crystal; system; method; remark; result
H/Cu(111) at a coverage of 27.3 atoms/nm²; recoil ejection of Cu from the surface, outward normal kick of 6.027 eV, Cu site with 9 Cu-Cu and 4 Cu-H bonds to the surface, 0.98 Å down from the uppermost atom, 0.66 nm² surface cell at 0 K, one trajectory; r2SCAN molecular dynamics; may be off, as the trajectory didn't conserve energy well; "gain in potential energy (at 13.58 fs) 0.11 eV; gain in potential energy (at 24.33 fs) 0.41 eV; gain in potential energy (at 37.48 fs) 1.09 eV; gain in potential energy (at 50.68 fs) 2.01 eV; gain in potential energy (at 66.08 fs) 2.95 eV; gain in potential energy (at 83.69 fs) 3.64 eV"
a-SiO2 with OH (reconstructed); recoil ejection of Si(OH) from the surface, one run with Si(OH) recoiling as a unit at an initial 25.65 eV along the outward normal, bound to the surface by 3 Si–O bonds, its Si starting 1.69 Å below the uppermost atom, 1.45 nm² supercell at 0 K; r2SCAN molecular dynamics; a learned potential made the glass; "gain in potential energy (at 55.2 fs) 16.11 eV; gain in potential energy (at 66.03 fs) 17.97 eV; gain in potential energy (at 80.16 fs) 18.97 eV"
clean amorphous HfO2 after replacing O with 2 F at 5.0 nm⁻²; recoil ejection of HfF5 from the surface, single trajectory, E_recoil = 13.05 eV, whole-group kick of HfF5 (shared ligands counted) outward along the normal, 1 Hf-F + 4 F-Hf anchoring bonds, Hf depth 1.87 Å below the highest atom, 1.19 nm² cell at 0 K; r2SCAN molecular dynamics; a learned potential made the glass; "gain in potential energy (at 158.9 fs) 6.83 eV; gain in potential energy (at 187.05 fs) 7.21 eV; gain in potential energy (at 214.05 fs) 7.13 eV"
clean monoclinic ZrO2(-111) surface; one impact of a neutral 25 eV Ar atom, normal incidence (θ = 0°), target point 0.1 Å from the highest Zr atom, passing 1.71 Å from O at top level and 0.10 Å from Zr 0.9 Å beneath the top, slab held at 0 K, depth below the uppermost host atom (negative values above it); r2SCAN molecular dynamics; one trajectory, not a mean; "gain in potential energy (at 40.9 fs) 4.99 eV; gain in potential energy (at 55.2 fs) 7.65 eV; gain in potential energy (at 67.5 fs) 10.14 eV; gain in potential energy (at 108.3 fs) 13.99 eV; gain in potential energy (at 274.4 fs) 9.15 eV"
Si(100)-2×1 fully covered by H-Si-Si-H dimers; one impact of a neutral 25 eV Ne atom, normal incidence, b = 1.92 Å and 0.14 Å to Si atoms at 1.2 Å and 2.5 Å below the top respectively, Ts = 0 K, depth counted from the highest atom of the host, positive below; r2SCAN molecular dynamics; one trajectory, not a mean; "gain in potential energy (at 217.2 fs) 13.19 eV; gain in potential energy (at 259 fs) 12.37 eV"
initially bare W(110), after adding 14.2 F per nm²; one impact of a neutral 25 eV Ar atom, incident along the normal, aimed at a point 0.1 Å from the highest atom, which is F, on a line that passes 0.08 Å from F 1.6 Å above the top and 1.37 Å from W at the top, slab at 0 K, depths below the host's highest atom, negative above it; r2SCAN molecular dynamics; one trajectory, not a mean; "gain in potential energy (at 1.2 fs) -0.01 eV; gain in potential energy (at 7.1 fs) 0.14 eV; gain in potential energy (at 13 fs) 1.97 eV; gain in potential energy (at 20.5 fs) 10.23 eV; gain in potential energy (at 21.8 fs) 10.82 eV; gain in potential energy (at 48.7 fs) 5.73 eV"
initially bare TiN(100), with N replaced by 3 Cl at 1.4 per nm²; recoil ejection of TiCl from the surface, 9.946 eV recoil along the outward surface normal applied to TiCl as a unit, bridging ligands included, 4 Ti-N and 3 Cl-Ti surface bonds, Ti 2.53 Å beneath the topmost atom, 0.71 nm² supercell, T = 0 K, single MD trajectory; r2SCAN molecular dynamics; -; "gain in potential energy (at 100.04 fs) 5.01 eV; gain in potential energy (at 118.9 fs) 5.35 eV; gain in potential energy (at 135.15 fs) 5.51 eV; gain in potential energy (at 154.79 fs) 6.46 eV; gain in potential energy (at 180.05 fs) 7.13 eV"
F/Mo(100) at a coverage of 10.1 atoms/nm²; recoil ejection of Mo from the surface, outward normal kick of 9.609 eV, Mo site with 9 Mo-Mo and 2 Mo-F bonds to the surface, 1.43 Å down from the uppermost atom, 0.79 nm² surface cell at 0 K, one trajectory; r2SCAN molecular dynamics; -; "gain in potential energy (at 119.91 fs) 6.63 eV; gain in potential energy (at 149.33 fs) 8.06 eV; gain in potential energy (at 188.56 fs) 8.30 eV"
surface obtained by adding 6.3 HF units per nm² to clean Ge(100) with p(2×2) dimer buckling; recoil ejection of HF from the surface, HF with no covalent bonds to the surface and its F outermost, kicked as a whole along the outward normal with 1.415 eV, 1.28 nm² cell, 0 K, single trajectory; r2SCAN molecular dynamics; may be off, as the trajectory didn't conserve energy well; "gain in potential energy (at 14.8 fs) 0.20 eV; gain in potential energy (at 29.8 fs) 0.41 eV; gain in potential energy (at 47.8 fs) 0.56 eV; gain in potential energy (at 65.8 fs) 0.61 eV; gain in potential energy (at 86.8 fs) 0.59 eV; gain in potential energy (at 110.8 fs) 0.63 eV"
O/Al(110) at a coverage of 1.1 atoms/nm²; recoil ejection of O from the surface, 9.075 eV O recoil perpendicular to and away from the surface, outermost site, 3 O–Al surface bonds, cell area 0.90 nm², 0 K, one run; r2SCAN molecular dynamics; -; "gain in potential energy (at 64.16 fs) 7.50 eV; gain in potential energy (at 82.97 fs) 7.78 eV"
AlN (10-10) bearing one F on every topmost Al atom and one H on every topmost N atom; recoil ejection of Al from the surface, 23.61 eV primary knock-on atom Al, 2.45 Å deeper than the outermost atom, 4 Al–N bonds to the slab, directed along the normal toward vacuum, 0.93 nm² cell, 0 K, one simulation; r2SCAN molecular dynamics; -; gain in potential energy (at 91.17 fs) 16.38 eV
slab of Si0.5Ge0.5(100)-(2×1) with one Cl at each end of every surface dimer; recoil ejection of SiCl from the surface, kick 25° from the outward normal at a random open azimuth to the group SiCl as a whole, which has 3 Si-Ge bonds to the surface and whose Si lies 2.03 Å below the highest atom, 1.22 nm² cell at 0 K, one trajectory after a recoil of 7.851 eV; r2SCAN molecular dynamics; -; "gain in potential energy (at 135.42 fs) 5.47 eV; gain in potential energy (at 165.8 fs) 5.55 eV; gain in potential energy (at 200.35 fs) 5.68 eV; gain in potential energy (at 235.75 fs) 5.52 eV"
GaN(0001) at an Cl coverage of 3/4 relative to the outermost Ga atoms; one impact of a neutral 15 eV Ar atom, normal impact, in-plane distance from the aim point 1.42 Å for Cl (height 1.8 Å) and 0.16 Å for Ga (depth 0.1 Å), sample at 0 K, depths referenced to the topmost host atom, negative outward; r2SCAN molecular dynamics; one trajectory, not a mean; "gain in potential energy (at 251.2 fs) 5.17 eV; gain in potential energy (at 335.4 fs) 5.19 eV"
bare NiSi(010), in the setting Pnma, whose b is the shortest axis; recoil ejection of Ni from the surface, outward normal kick of 7.637 eV, Ni site with 3 Ni-Ni and 4 Ni-Si bonds to the surface, 0.03 Å down from the uppermost atom, 1.13 nm² surface cell at 0 K, one trajectory; r2SCAN molecular dynamics; -; "gain in potential energy (at 10.31 fs) 0.69 eV; gain in potential energy (at 22.11 fs) 1.94 eV; gain in potential energy (at 35.45 fs) 3.00 eV; gain in potential energy (at 47.94 fs) 3.71 eV; gain in potential energy (at 65.15 fs) 4.51 eV; gain in potential energy (at 86.06 fs) 5.27 eV"